Calculated properties

Calculations on a surface Ir atom (bonded to 9 Ir, and to C and Al of the adsorbate; 0.2 Å above the adsorbate-free surface's top heavy atom) beside intact adsorbed AlMe2Cl on bare Ir(111) surface (at a coverage of 0.98/nm²) with r²SCAN on r²SCAN+rVV10 geometries (remark: partly dissociated, with a bond stretched by over 18%) yield a Bader charge of Ir (ground state) of -0.21 e and a Bader charge of Ir (with the core hole, counting its charge) of -0.33 e.